DFT results

the gas-phase reaction ReCp(CO)2(PMe3) → ReCp(CO)2 + PMe3 was studied in PBE0-D3(BJ), where its reactant Re-P distance to the leaving group equals 2.314 Å, its cumulative Wiberg-Mayer bond order of the leaving ligand to the remaining fragment equals 0.73, its k_rel (relaxed force constant) of the bond undergoing dissociation equals 237 N/m, its q_Bader(leaving ligand) in the reactant equals 0.21 e and its bond snapping energy (electronic, unrelaxed fragments) equals 329 kJ/mol.